Calculated properties

Task: estimate the PBEsol+DMFT result for tetragonal AlCoSc2 (P4/mmm).
Answer: max. long-lived d moment (PM state) 0.444 μ_B, maximum equal-time d-shell moment 1.485 μ_B and quasiparticle mass renormalisation 1.570

Task: estimate the DFT-r2SCAN result for rhombohedral CdGa4Sb4Se (R3m) (biaxial ε∥ = +0.8%, (0001) plane).
Answer: volume 29 Å³ per atom